FeCoIn (space group I4mm)
functional: PBEsol+DMFT
largest lasting moment of a d shell in the paramagnet: 2.184 μB
largest instantaneous moment of a d shell: 2.507 μB

CoAg (space group R-3m), +1.6% biaxial strain in the (0001) plane
functional: optB86b-vdW+SOC
density of states within about 0.2 eV of the Fermi level: 1.172 states/eV per atom
largest spin moment on one atom: 1.738 μB
largest orbital moment on one atom, in size: 0.100 μB

Zn2SiO4-II, at 5 GPa
functional: HSE06 hybrid DFT
computed smallest direct gap: 4.890 eV
experimental value: Zn2SiO4 (willemite, R-3) at ambient pressure: band gap 5.4 eV

SrCuMn2F8 (space group Cmmm)
functional: HSE06 hybrid DFT
remark: doubtful
net magnetic moment: 0.75 μB/atom